| crystal | symmetry | case | theory | remark | result |
|---|---|---|---|---|---|
| clean Ru(0001) | - | ordered monolayer of the thiol C12H10S (R-SH → RS* + ½ H2, R = biphenyl-4-yl), 3.17 molecules/nm², 1 per cell | optB88-vdW on rev-vdW-DF2 geometries | not checked against measurements; noisy by about 0.05 eV | work function of the uncoated surface 5.32 eV |
| InGaZnO<sub>4</sub> in the amorphous phase | - | 10 non-hydroxyl O atoms (those within 4 Å of the defect) at interstitial H (charge -1; as a hydroxyl; nearest metals Ga at 2.3 Å, Ga at 2.4 Å, Ga at 2.7 Å, Zn at 2.7 Å and Zn at 2.7 Å) | r²SCAN | not checked against measurements; a learned potential made the glass; the structure isn't a minimum in HSE06; it may ionize in a larger cell; metals trap two of the electrons, and in HSE06 such forms are almost never as stable as charge +1; includes a lasting rearrangement of the glass; without the cell's charged background, about 0.2 eV higher per unit of positive charge | mean initial-state O 1s binding-energy shift (relative to the same atoms without the defect) 0.09 eV |
| the reaction SiClN(CH3)2* → SiN(CH3)2* + Cl* on Si-terminated MnP-type RhSi(011) (axes b < a < c) | - | - | harmonic transition-state theory on optB88-vdW//rev-vdW-DF2 | the same calculation in rev-vdW-DF2 missed its lab check on barriers; no saddle, as the path falls straight to the products | log10 of the forward rate constant in s⁻¹ (200 °C) 9.5; log10 of the forward rate constant in s⁻¹ (300 °C) 10.3; log10 of the forward rate constant in s⁻¹ (400 °C) 10.8; log10 of the backward rate constant in s⁻¹ (300 °C, per site at unit coverages) 12.1 |
| Ir(CH<sub>2</sub>CHCH)* → Ir* + CH<sub>2</sub>CHCH* step on aluminum/iridium-terminated IrAl(110) | - | - | RPBE//rev-vdW-DF2 | - | activation barrier from the adsorbed reactant 1.46 eV |
| diamond cubic Si | Fd-3m, no. 227 | B<sub>Si</sub>-N<sub>Si</sub> associate, charge -1, C3v symmetry, local vibrational mode: the highest of 2, 2-fold degenerate | HSE06 at r2SCAN's lattice | - | harmonic wavenumber (64-site cell, one k-point) 726 cm-1 |
| adsorbed H<sub>2</sub>S on bare Nb(110) | - | molecular adsorption, coverage 0.81 nm⁻² | vdW-DF2 | the same calculation in r2SCAN+rVV10 missed its lab check; at best metastable, as a reacted form is lower in r2SCAN+rVV10 | adsorption energy (negative if bound) -0.64 eV |
| otherwise H-covered Ge(001)-2×1, with its top layer of Si | - | band of the bend of H bonded to two Si (the lower in wavenumber of 2 such; one mode per cell) at the reacting site after the step Cl* + H* → HCl(g) (with both atoms from the first of two neighbouring top atoms that aren't dimerised (SiH-Cl and SiH-H); each site atom also has an outer H), 2.6 nm² supercell | GGA-PBEsol | not checked against measurements; the product may have lower forms; rough, from few k-points | infrared intensity (per cell, summed over both in-plane directions) 75 km/mol |
| amorphous In-Zn oxide (In:Zn = 1:1) | - | Zn atom (bonded to 4 O; 3.77 Å from the defect) at an O vacancy holding one H (charge +1; as H on metal; the missing O was bonded to 1 In and 3 Zn; nearest metals Zn at 1.9 Å, In at 1.9 Å, Zn at 2.1 Å, Zn at 2.6 Å and Zn at 3.3 Å) | r²SCAN | such values missed their lab check; a learned potential made the glass | quadrupole coupling C_Q of ⁶⁷Zn -17.1 MHz; field-gradient asymmetry η 0.79 |
| 4H-SiC | - | W<sub>i</sub>, 4H polytype, charge +3, spin 1/2, about Cs symmetry, nucleus: C with 4 Si at 1.89 to 2.04 Å and 1 W at 2.17 Å, 2.17 Å from the atom with the most spin, mean of 2 alike | PBEsol on HSE06 geometries | - | isotropic ¹³C hyperfine coupling a 0.58 MHz; axial ¹³C hyperfine coupling b (A∥ = a + 2b) 5.06 MHz; net spin on the atom (in its Voronoi cell) 0.055 electrons |
| gas-phase dissociation AlMe3(NHMe2) → AlMe3 + HNMe2 | - | - | CCSD(T)//ωB97X-D3(BJ) | not checked against measurements | bond dissociation energy at 0 K 1.23 eV |
| iPrOH adsorbed on a free monolayer of WSe2 | - | molecular adsorption, coverage 0.66 nm⁻² | r2SCAN+rVV10 | - | deformation energy of the surface 0.00 eV; deformation energy of the adsorbate 0.00 eV; interaction energy of the deformed adsorbate and surface -0.34 eV; nonlocal dispersion term of the adsorption energy -0.23 eV |
| CH<sub>2</sub>CO/Cu(111) adsorption system | - | - | rev-vdW-DF2 | - | zero-point energy change on adsorption 0.04 eV; net Bader charge on the adsorbate 0.09 e; work function change on adsorption (one adsorbate per 0.9 nm²) -0.72 eV; highest harmonic wavenumber of the adsorbate 3083 cm-1 |
| silanol-terminated SiO<sub>2</sub> (α-cristobalite, (101) face) with 4.9 single ≡Si–OH sites per nm² | - | N atom (in C6H19GaHfN3O2; bonded to 2 C and Hf; one of 3 alike) of the adsorbed product of the step Ga-O-H* + Hf(NMe2)4 → Ga-O-Hf(NMe2)3* + HNMe2 (earlier: GaMe3 binds at O-H and loses Me as CH4, then H2O replaces the grafted group's Me with OH, releasing CH4 (twice)), areal coverage of 0.61 per square nanometer | r2SCAN ΔSCF on r2SCAN+rVV10 geometries | not checked against measurements; the product may have lower forms | core-level N 1s binding-energy shift (relative to N bonded to 2 C and Hf in gaseous Hf(NMe2)4) 0.35 eV; initial-state part of the N 1s shift (relative to N bonded to 2 C and Hf in gaseous Hf(NMe2)4) 0.92 eV; final-state (screening) part of the N 1s shift (relative to N bonded to 2 C and Hf in gaseous Hf(NMe2)4) -0.57 eV |
| gas-phase abstraction reaction of ZnCl<sub>2</sub> with SiH<sub>3</sub> to give ZnCl and SiH<sub>3</sub>Cl | - | - | ωB97X-D3(BJ) | - | Zn-Cl distance (reacting bond in the first reactant) 2.08 Å; Zn-Cl Mayer bond order (reacting bond in the first reactant) 1.10; Hirshfeld charge on the Zn in the first reactant 0.56 e |
| baddeleyite-type HfO<sub>2</sub> | - | F<sub>O</sub>-V<sub>O</sub> associate, at O sites with 3 Hf neighbors (average 2.08 Å) and 3 Hf neighbors (average 2.08 Å), spin moment 0 μB in the +3 charge state and 1 μB in the +2 charge state | r2SCAN + one-dimensional multiphonon theory with HSE06 coupling | the pair isn't bound at some charges; from an extrapolated curve; other routes probably dominate; such values missed their lab check badly, and real capture can be far faster | direct multiphonon capture cross-section at 300 K (electron capture at charge +3) 2.7e-15 cm² |
| a single Ru adatom on Ta(110) under 3% of biaxial tension | - | - | RPBE | not checked against measurements | hopping diffusion barrier in the easiest direction 0.685 eV |